the dication [Bi(C2HO4)(H2O)6]²⁺ in water (dodecahedral, singlet, ligand bound by 2 carboxyl O, protonated at carboxyl O; ligand, in any protonation state: oxalate) was studied in B3LYP-D4/C-PCM with no outer waters, where its shortest bond length from Bi to the ligand's carboxyl O equals 2.382 Å, its longest bond length from Bi to the ligand's carboxyl O equals 2.570 Å, its shortest bond length from Bi to water equals 2.494 Å and its longest bond length from Bi to water equals 2.568 Å.